We ran PBEsol on the (110) surface of Fe2CoMn [P4/mmm] (3.9 Å film) and found that its electronic density of states at the Fermi level N(E_F) is 1.501 states/eV per atom, its spin polarization P close to the Fermi level is -20.39 % and its maximum local spin moment is 2.826 μ_B.